Computed values

- rhombohedral C2CdFeO6 (R-3), ferromagnetic: WC (remark: doubtful: it includes the strain energy of another functional's geometry) energy of formation -1.3 eV per atom
- rhombohedral Cr2SSe2 (R-3m): r²SCAN+rVV10 (remark: doubtful: it includes the strain energy of another functional's geometry) energy of formation -0.9 eV per atom
- orthorhombic Al4Cu3Ru (Cmmm): GGA-PBEsol energy of formation -0.4 eV per atom
- trigonal Be3S2Te2Zn (P3m1): WC (remark: doubtful: it includes the strain energy of another functional's geometry) energy of formation -0.5 eV per atom
- orthorhombic CdCu2O4Si (Ama2): SCAN+rVV10 (remark: doubtful: it includes the strain energy of another functional's geometry) energy of formation -1.4 eV per atom
- monoclinic Bi2Cd2O7 (C2/m): WC (remark: doubtful: it includes the strain energy of another functional's geometry) energy of formation -0.8 eV per atom
- trigonal Bi4ScSe7 (P-3m1): r²SCAN+rVV10 energy of formation -0.7 eV per atom
- rhombohedral Al4IrNi2Pt (R-3m): MS-PBEl energy of formation -0.9 eV per atom
- trigonal Al3Ni2Ru4Ti3 (P3m1): OFR2 (remark: doubtful: it includes the strain energy of another functional's geometry) energy of formation -0.7 eV per atom
- orthorhombic MgPb2S4Sn (Pmm2): SevenNet-0 (machine-learned potential) energy of formation -0.7 eV per atom
- monoclinic Rb2SbScSe4 (P2/m): LDA energy of formation -1.2 eV per atom
- tetragonal Ag2PbS2 (I41/amd): GGA-PBEsol energy of formation -0.2 eV per atom
- tetragonal Co2CrGe (P4/mmm): WC (remark: doubtful: it includes the strain energy of another functional's geometry) energy of formation -0.1 eV per atom
- orthorhombic AgIn4LiSi2Sr2 (Amm2): TM (remark: doubtful: it includes the strain energy of another functional's geometry) energy of formation -0.3 eV per atom
- tetragonal BaC6Ta4 (P4/mmm): HSE06 (remark: doubtful: it includes the strain energy of another functional's geometry) energy of formation 0.6 eV per atom
- BaEr2PdO5 (Immm): GGA-PBEsol energy of formation -2.5 eV per atom
- Fe2Co4AlZn (P4/nmm): GGA-PBEsol energy of formation -0.2 eV per atom
- BeCaO2 (I-42d): RPA@r²SCAN (remark: doubtful: it includes the strain energy of another functional's geometry) energy of formation -3.0 eV per atom
- trigonal AlLaO3 (P3m1): revTPSS (remark: doubtful: it includes the strain energy of another functional's geometry) energy of formation -2.8 eV per atom [expt.: AlLaO3 (perovskite, R-3c): formation enthalpy = -1801.6 kJ/mol (298 K)]
- cubic AsCu3 (Pm-3m): SevenNet-l3i5 (machine-learned potential) energy of formation 0.1 eV per atom [expt.: AsCu3 (phase not stated): formation enthalpy = -2.8 kcal/mol (298 K)]
- orthorhombic Li8O8SnTi (Amm2): LDA (remark: doubtful: it includes the strain energy of another functional's geometry) energy of formation -2.4 eV per atom
- trigonal CaH2S2 (P-3m1): MS1 (remark: doubtful: it includes the strain energy of another functional's geometry) energy of formation -1.0 eV per atom
- hexagonal Cu2SbY (P63/mmc): r²SCAN energy of formation -0.5 eV per atom
- orthorhombic PdTe5 (Cmmm): GGA-PBEsol energy of formation -0.1 eV per atom